compound  symmetry  system  functional  result
AsSe2  C2/m, no. 12  2D sheet, 3 layers  rVV10  IP 4.86 eV
Ag2BiO4  I41/a, no. 88  -  r²SCAN  average volume per atom 13.3 Å³/atom